Simulation summary

At the HSE06 level, ZnCo4Se8 (F-43m) shows a computed band gap of 0.00 eV.